First-principles data

Crystal; Space group; Theory; Electrons per atom (filled shells, I 5p); Band centre from the valence band top (filled shells, I 5p) [eV]
CaLaO2I; P2_1/m; r2SCAN+rVV10; 5.5; -1.49